| Formula | Space group | System | Method | Independent-particle refractive index in the long-wavelength limit | Long-wavelength birefringence in the independent-particle approximation |
|---|---|---|---|---|---|
| orthorhombic HfONH | Pnma | gap: HSE06, wavelength: 589, thickness: 500 | r2SCAN+D4 with independent particles and HSE06's gap, at long wavelengths | 2.20 | 0.067 |